Computed values

r2SCAN with HSE06 band edges predicts that I on Te's site in RuAsTe [P21/c] (remark: further charges may be stable) has a (0/+1) level relative to the valence band maximum of 1.62 eV and a (0/+1) level's depth below the conduction band minimum of 0.02 eV. DFT-HSE06 predicts that Si on Y's site next to interstitial O in cubic Y2O3 [Ia-3] has a metastable (+1/+2) level relative to the valence band maximum of 0.71 eV, a metastable (+1/+2) level's depth below the conduction band minimum of 4.95 eV, a metastable (−2/−1) level relative to the valence band maximum of 5.55 eV, a metastable (−2/−1) level's depth below the conduction band minimum of 0.11 eV, a metastable (−3/−2) level relative to the valence band maximum of 4.99 eV and a metastable (−3/−2) level's depth below the conduction band minimum of 0.67 eV.